crystal, symmetry, method, remark, result
monoclinic Sr4Cu2O7, No. 14, r2SCAN + spin-orbit coupling, "The undoped crystal's own electrons and holes change the coefficient by 10 μV/K or more up to 10¹⁹ per cm³ at 900 K, and the second set's often at heavier doping and lower temperature too. Those values hang on the gap, and on giving electrons and holes the same relaxation time. r2SCAN usually makes a gap too narrow", "conductivity-to-relaxation-time ratio (undoped, most conductive direction, 600 K) 0.00046 ×10¹⁸ per Ω m s; conductivity-to-relaxation-time ratio (undoped, most conductive direction, 900 K) 0.019 ×10¹⁸ per Ω m s; intrinsic conductivity per relaxation time σ/τ at 900 K along the second most conductive axis 0.0099 ×10¹⁸ per Ω m s"
hexagonal CaZnGe, No. 194, r2SCAN + spin-orbit coupling, "The undoped crystal's own electrons and holes change the coefficient by 10 μV/K or more up to 10²⁰ per cm³ at 300 K, up to 10²⁰ at 600 K and up to 10²⁰ at 900 K, and the second set's often at heavier doping and lower temperature too. Those values, of which some even have their sign reversed, hang on the overlap, and on giving electrons and holes the same relaxation time. r2SCAN can close a real gap. HSE06 gives these bands no gap", undoped electrical conductivity over relaxation time along the c axis at 300 K 18 ×10¹⁸ per Ω m s
orthorhombic HgCd2O3, No. 44, HSE06 + spin-orbit coupling, -, undoped electrical conductivity over relaxation time at 300 K 0.0096 ×10¹⁸ per Ω m s; undoped electrical conductivity over relaxation time at 600 K 0.36 ×10¹⁸ per Ω m s; undoped electrical conductivity over relaxation time at 900 K 1.4 ×10¹⁸ per Ω m s
La2MgZnS5, Cmc21, HSE06 + spin-orbit coupling, -, undoped conductivity σ along lattice vector a divided by scattering time τ at 900 K 2.5e-05 ×10¹⁸ per Ω m s; intrinsic b-axis conductivity normalised by the relaxation time τ at 900 K 1.2e-05 ×10¹⁸ per Ω m s; undoped electrical conductivity over relaxation time along the c axis at 900 K 2.2e-05 ×10¹⁸ per Ω m s
rhombohedral ZnGeAsP, No. 160, HSE06 + spin-orbit coupling, -, undoped conductivity σ along lattice vector a divided by scattering time τ at 300 K 0.83 ×10¹⁸ per Ω m s; undoped conductivity σ along lattice vector a divided by scattering time τ at 600 K 2.6 ×10¹⁸ per Ω m s; undoped conductivity σ along lattice vector a divided by scattering time τ at 900 K 5.3 ×10¹⁸ per Ω m s; undoped electrical conductivity over relaxation time along the c axis at 300 K 0.30 ×10¹⁸ per Ω m s; undoped electrical conductivity over relaxation time along the c axis at 600 K 0.98 ×10¹⁸ per Ω m s; undoped electrical conductivity over relaxation time along the c axis at 900 K 2.1 ×10¹⁸ per Ω m s
hexagonal WTe2, No. 187, r2SCAN + spin-orbit coupling, "The undoped crystal's own electrons and holes change the coefficient by 10 μV/K or more up to 10¹⁹ per cm³ at 900 K, and the second set's often at heavier doping and lower temperature too. Those values hang on the gap, and on giving electrons and holes the same relaxation time. r2SCAN usually makes a gap too narrow", undoped electrical conductivity over relaxation time along the c axis at 600 K 0.00062 ×10¹⁸ per Ω m s
La3CuGeS7, P63, r2SCAN + spin-orbit coupling, -, undoped electrical conductivity over relaxation time at 900 K 2.6e-05 ×10¹⁸ per Ω m s
monoclinic Ba3P14, No. 14, r2SCAN + spin-orbit coupling, -, undoped electrical conductivity over relaxation time at 900 K 4e-05 ×10¹⁸ per Ω m s
fibrous red P, No. 2, r2SCAN + spin-orbit coupling, -, "conductivity-to-relaxation-time ratio (undoped, most conductive direction, 900 K) 0.00017 ×10¹⁸ per Ω m s"
hexagonal ZnWN2, No. 194, r2SCAN + spin-orbit coupling, "The undoped crystal's own electrons and holes change the coefficient by 10 μV/K or more up to 10¹⁸ per cm³ at 600 K and up to 10¹⁹ at 900 K, and the second set's often at heavier doping and lower temperature too. Those values, of which some even have their sign reversed, hang on the gap, and on giving electrons and holes the same relaxation time. r2SCAN usually makes a gap too narrow. HSE06 gives these bands a gap of 0.95 eV", undoped conductivity σ along lattice vector a divided by scattering time τ at 300 K 0.00019 ×10¹⁸ per Ω m s
Ag4CdGe2S7, Cc, HSE06 + spin-orbit coupling, -, "conductivity-to-relaxation-time ratio (undoped, most conductive direction, 900 K) 9.9e-05 ×10¹⁸ per Ω m s; intrinsic conductivity per relaxation time σ/τ at 900 K along the second most conductive axis 8.1e-05 ×10¹⁸ per Ω m s; undoped electrical conductivity over relaxation time along the third principal axis at 900 K 7.8e-05 ×10¹⁸ per Ω m s"
trigonal WMo2Se4S2, No. 156, r2SCAN + spin-orbit coupling, "The undoped crystal's own electrons and holes change the coefficient by 10 μV/K or more up to 10¹⁹ per cm³ at 900 K, and the second set's often at heavier doping and lower temperature too. Those values hang on the gap, and on giving electrons and holes the same relaxation time. r2SCAN usually makes a gap too narrow. HSE06 gives these bands a gap of 1.13 eV", undoped electrical conductivity over relaxation time along the c axis at 600 K 0.00030 ×10¹⁸ per Ω m s; undoped electrical conductivity over relaxation time along the c axis at 900 K 0.0066 ×10¹⁸ per Ω m s
Rb2P3, Fmmm, HSE06 + spin-orbit coupling, -, undoped conductivity σ along lattice vector a divided by scattering time τ at 600 K 6e-06 ×10¹⁸ per Ω m s; undoped conductivity σ along lattice vector a divided by scattering time τ at 900 K 0.0010 ×10¹⁸ per Ω m s; intrinsic b-axis conductivity normalised by the relaxation time τ at 600 K 1e-05 ×10¹⁸ per Ω m s; intrinsic b-axis conductivity normalised by the relaxation time τ at 900 K 0.0016 ×10¹⁸ per Ω m s; undoped electrical conductivity over relaxation time along the c axis at 600 K 9.8e-06 ×10¹⁸ per Ω m s; undoped electrical conductivity over relaxation time along the c axis at 900 K 0.0012 ×10¹⁸ per Ω m s
SrCaZnAsP, Cmc21, HSE06 + spin-orbit coupling, -, undoped conductivity σ along lattice vector a divided by scattering time τ at 600 K 9.5e-06 ×10¹⁸ per Ω m s; intrinsic b-axis conductivity normalised by the relaxation time τ at 600 K 2.4e-06 ×10¹⁸ per Ω m s; undoped electrical conductivity over relaxation time along the c axis at 600 K 3.8e-06 ×10¹⁸ per Ω m s
hexagonal WSe2, No. 187, r2SCAN + spin-orbit coupling, "The undoped crystal's own electrons and holes change the coefficient by 10 μV/K or more up to 10¹⁸ per cm³ at 900 K, and the second set's often at heavier doping and lower temperature too. Those values hang on the gap, and on giving electrons and holes the same relaxation time. r2SCAN usually makes a gap too narrow. HSE06 gives these bands a gap of 1.42 eV", undoped electrical conductivity over relaxation time along the c axis at 600 K 0.00010 ×10¹⁸ per Ω m s
orthorhombic Sc2S3, No. 70, r2SCAN + spin-orbit coupling, -, undoped electrical conductivity over relaxation time at 600 K 1.7e-05 ×10¹⁸ per Ω m s
orthorhombic BaTeS3, No. 62, r2SCAN + spin-orbit coupling, -, undoped conductivity σ along lattice vector a divided by scattering time τ at 900 K 1.1e-05 ×10¹⁸ per Ω m s; intrinsic b-axis conductivity normalised by the relaxation time τ at 900 K 3.7e-05 ×10¹⁸ per Ω m s; undoped electrical conductivity over relaxation time along the c axis at 900 K 2.2e-05 ×10¹⁸ per Ω m s
YSe2, P21/c, r2SCAN + spin-orbit coupling, "The undoped crystal's own electrons and holes change the coefficient by 10 μV/K or more up to 10¹⁹ per cm³ at 600 K and up to 10¹⁹ at 900 K, and the second set's often at heavier doping and lower temperature too. Those values hang on the gap, and on giving electrons and holes the same relaxation time. r2SCAN usually makes a gap too narrow. HSE06 gives these bands a gap of 0.54 eV", undoped electrical conductivity over relaxation time along the third principal axis at 600 K 0.15 ×10¹⁸ per Ω m s
trigonal BaMg5Sb4, No. 164, HSE06 + spin-orbit coupling, -, undoped conductivity σ along lattice vector a divided by scattering time τ at 300 K 5.9e-06 ×10¹⁸ per Ω m s; undoped electrical conductivity over relaxation time along the c axis at 300 K 8.4e-06 ×10¹⁸ per Ω m s
orthorhombic Sr2Pd3P3, No. 71, r2SCAN + spin-orbit coupling, "The undoped crystal's own electrons and holes change the coefficient by 10 μV/K or more up to 10²¹ per cm³ at 300 K, up to 10²¹ at 600 K and up to 10²¹ at 900 K, and the second set's often at heavier doping and lower temperature too. Those values, of which some even have their sign reversed, hang on the overlap, and on giving electrons and holes the same relaxation time. r2SCAN can close a real gap", undoped electrical conductivity over relaxation time along the c axis at 300 K 62 ×10¹⁸ per Ω m s
monoclinic GeSeS, No. 14, r2SCAN + spin-orbit coupling, -, "conductivity-to-relaxation-time ratio (undoped, most conductive direction, 900 K) 7e-05 ×10¹⁸ per Ω m s; intrinsic conductivity per relaxation time σ/τ at 900 K along the second most conductive axis 4.7e-05 ×10¹⁸ per Ω m s; undoped electrical conductivity over relaxation time along the third principal axis at 900 K 4.2e-05 ×10¹⁸ per Ω m s"
tetragonal Ti3Pt4Sb4, No. 121, HSE06 + spin-orbit coupling, -, undoped conductivity σ along lattice vector a divided by scattering time τ at 600 K 1.8e-05 ×10¹⁸ per Ω m s; undoped conductivity σ along lattice vector a divided by scattering time τ at 900 K 0.0029 ×10¹⁸ per Ω m s; undoped electrical conductivity over relaxation time along the c axis at 600 K 1.5e-05 ×10¹⁸ per Ω m s; undoped electrical conductivity over relaxation time along the c axis at 900 K 0.0024 ×10¹⁸ per Ω m s
orthorhombic BaAu2SnS4, No. 20, HSE06 + spin-orbit coupling, -, undoped conductivity σ along lattice vector a divided by scattering time τ at 600 K 3.4e-06 ×10¹⁸ per Ω m s; intrinsic b-axis conductivity normalised by the relaxation time τ at 600 K 3.1e-06 ×10¹⁸ per Ω m s; undoped electrical conductivity over relaxation time along the c axis at 600 K 4.5e-06 ×10¹⁸ per Ω m s
hexagonal WMo3Se8, No. 187, r2SCAN + spin-orbit coupling, "The undoped crystal's own electrons and holes change the coefficient by 10 μV/K or more up to 10¹⁸ per cm³ at 900 K, and the second set's often at heavier doping and lower temperature too. Those values hang on the gap, and on giving electrons and holes the same relaxation time. r2SCAN usually makes a gap too narrow", undoped electrical conductivity over relaxation time at 600 K 0.00073 ×10¹⁸ per Ω m s; undoped electrical conductivity over relaxation time at 900 K 0.029 ×10¹⁸ per Ω m s
orthorhombic LiSrBi, No. 62, HSE06 + spin-orbit coupling, -, undoped electrical conductivity over relaxation time at 300 K 9.3e-05 ×10¹⁸ per Ω m s; undoped electrical conductivity over relaxation time at 600 K 0.033 ×10¹⁸ per Ω m s; undoped electrical conductivity over relaxation time at 900 K 0.32 ×10¹⁸ per Ω m s
Cu2HgGeTe2S2, Fmm2, HSE06 + spin-orbit coupling, -, undoped electrical conductivity over relaxation time at 300 K 0.00040 ×10¹⁸ per Ω m s; undoped electrical conductivity over relaxation time at 600 K 0.062 ×10¹⁸ per Ω m s; undoped electrical conductivity over relaxation time at 900 K 0.48 ×10¹⁸ per Ω m s
orthorhombic K2P3, No. 69, HSE06 + spin-orbit coupling, -, undoped electrical conductivity over relaxation time at 600 K 1.8e-05 ×10¹⁸ per Ω m s; undoped electrical conductivity over relaxation time at 900 K 0.0021 ×10¹⁸ per Ω m s
hexagonal Mo2Se3S, No. 187, r2SCAN + spin-orbit coupling, "The undoped crystal's own electrons and holes change the coefficient by 10 μV/K or more up to 10¹⁹ per cm³ at 600 K and up to 10¹⁹ at 900 K, and the second set's often at heavier doping and lower temperature too. Those values, of which some even have their sign reversed, hang on the gap, and on giving electrons and holes the same relaxation time. r2SCAN usually makes a gap too narrow", undoped electrical conductivity over relaxation time along the c axis at 300 K 0.00013 ×10¹⁸ per Ω m s; undoped electrical conductivity over relaxation time along the c axis at 600 K 0.016 ×10¹⁸ per Ω m s
tetragonal Ba5Sb2OSe, No. 123, HSE06 + spin-orbit coupling, -, undoped conductivity σ along lattice vector a divided by scattering time τ at 600 K 0.00048 ×10¹⁸ per Ω m s; undoped conductivity σ along lattice vector a divided by scattering time τ at 900 K 0.017 ×10¹⁸ per Ω m s; undoped electrical conductivity over relaxation time along the c axis at 600 K 6.8e-05 ×10¹⁸ per Ω m s; undoped electrical conductivity over relaxation time along the c axis at 900 K 0.0027 ×10¹⁸ per Ω m s
antimonselite (Sb2Se3), -, HSE06 + spin-orbit coupling, -, undoped electrical conductivity over relaxation time at 600 K 4.2e-05 ×10¹⁸ per Ω m s
monoclinic CuAs3O8, No. 12, HSE06 + spin-orbit coupling, -, "conductivity-to-relaxation-time ratio (undoped, most conductive direction, 600 K) 0.0023 ×10¹⁸ per Ω m s; conductivity-to-relaxation-time ratio (undoped, most conductive direction, 900 K) 0.084 ×10¹⁸ per Ω m s; intrinsic conductivity per relaxation time σ/τ at 600 K along the second most conductive axis 0.0014 ×10¹⁸ per Ω m s; intrinsic conductivity per relaxation time σ/τ at 900 K along the second most conductive axis 0.048 ×10¹⁸ per Ω m s; undoped electrical conductivity over relaxation time along the third principal axis at 600 K 0.00075 ×10¹⁸ per Ω m s; undoped electrical conductivity over relaxation time along the third principal axis at 900 K 0.026 ×10¹⁸ per Ω m s"
rhombohedral ZnInGaO4, No. 160, r2SCAN + spin-orbit coupling, -, undoped electrical conductivity over relaxation time at 900 K 0.00019 ×10¹⁸ per Ω m s